Compound, Symmetry, Case, Functional, Remark, Result
PuSe2, P4/nmm, +1.5% biaxial strain in the (001) plane, TASK, -, density of states within about 0.2 eV of the Fermi energy 0.908 states/eV per atom; spin polarization near the Fermi level 85.31 %; largest atomic spin magnetic moment 5.162 Bohr magnetons
Cr2VB4, "Immm, no. 71", -, SCAN, -, density of states within about 0.2 eV of the Fermi energy 0.558 states/eV per atom
TaPt2, Fd-3m, -, HSEsol, -, density of states within about 0.2 eV of the Fermi energy 0.789 states/eV per atom
delta-Al3Pd2, -, -, HSE12, -, density of states within about 0.2 eV of the Fermi energy 0.182 states/eV per atom
ZnMo2C, "R-3m, no. 166", -, HSEsol+SOC, -, density of states within about 0.2 eV of the Fermi energy 0.503 states/eV per atom; average band velocity magnitude at E_F 5.167 10⁵ m/s
Al4N2AsSb, "P3m1, no. 156", -, DFT-PBEsol, -, density of states within about 0.2 eV of the Fermi energy 0.273 states/eV per atom
Zr5Te4, "I4/m, no. 87", -, DFT (r2SCAN), -, density of states within about 0.2 eV of the Fermi energy 0.584 states/eV per atom
SnAlV4, "I422, no. 97", on the lattice of Ta4AlSn, DFT-PBEsol, -, density of states within about 0.2 eV of the Fermi energy 1.052 states/eV per atom; G_VRH 33.66 GPa; modulus of elasticity (Hill average) 84.58 GPa; elastic stiffness constant C11 94.11 GPa; elastic stiffness constant C12 25.30 GPa; elastic stiffness constant C13 30.41 GPa
InFe6Sb, "P4/mmm, no. 123", -, hybrid DFT (HSE06), -, density of states within about 0.2 eV of the Fermi energy 0.306 states/eV per atom; spin polarization near the Fermi level -22.61 %; largest atomic spin magnetic moment 3.046 Bohr magnetons
Ag2HgPbS2Te2, C2, -, OFR2, -, density of states within about 0.2 eV of the Fermi energy 0.216 states/eV per atom
TiAl3-type Pd3In, I4/mmm, +1.5% uniaxial strain along [100], DFT (LDA), -, density of states within about 0.2 eV of the Fermi energy 0.424 states/eV per atom; average band velocity magnitude at E_F 6.101 10⁵ m/s
In2Co2Pd3, "C2/m, no. 12", -3% biaxial strain in the (100) plane, MVS, "doubtful: the average over energy may be far from the value at the Fermi level itself, and can even change the other way", density of states within about 0.2 eV of the Fermi energy 0.748 states/eV per atom